| Compound | Space group | Case | Theory | Remark | Energy relative to its best terrace site [eV] |
|---|---|---|---|---|---|
| Ru | P63/mmc | adsorbed atomic S on the (0001) surface, unreconstructed, with the B step (close-packed, with a triangular microfacet), on the vicinal (01-19) surface with terraces 10.5 Å wide on average, between A and B steps in turn, one S per 8.1 Å of step, with S at the step, bonded to 1 Ru of the step's foot, 2 Ru of the terrace and 2 Ru of the step's edge | GGA-PBEsol | not checked against measurements | 0.04 |